Simulation summary

Within r2SCAN+rVV10, SnAs$_{4}$Te$_{7}$ [P$\bar{3}$m1, trigonal] is found to have a states at Fermi level with spin-orbit coupling of 0.017 per eV per atom.